* pristine Al(111), surface Al atom (bonded to 9 Al, and to Zr of the adsorbate; 0.2 Å above the adsorbate-free surface's top heavy atom) beside intact adsorbed ZrCp(NMe2)3, coverage 0.91 × 10¹⁴ cm⁻²: RPBE ΔSCF on r2SCAN+rVV10 geometries (remark: its lab check passed, but had no case like this; partly dissociated, with a bond stretched by over 18%) core-level Al 2p3/2 binding energy (from the Fermi level, calibrated to one measured line) 72.49 eV, core-level Al 2p3/2 binding-energy shift (relative to the substrate's own line) -0.16 eV
* a-InGaZnO (In:Ga:Zn = 4:1:1), In atom (with a share of the trapped electrons; neighbours O at 2.09, 2.14, 2.15 and 2.20 Å; nearest metal In at 2.77 Å; 5.42 Å from the defect) at interstitial H (charge -1; as a hydroxyl; nearest metals Ga at 2.5 Å, Ga at 2.5 Å, In at 2.6 Å, In at 2.7 Å and In at 2.8 Å): r2SCAN (remark: a learned potential made the glass; the structure isn't a minimum in HSE06; metals trap two of the electrons, and in HSE06 such forms are almost never as stable as charge +1) gain of s electrons in the atom's sphere (relative to the same atom without the defect) 0.07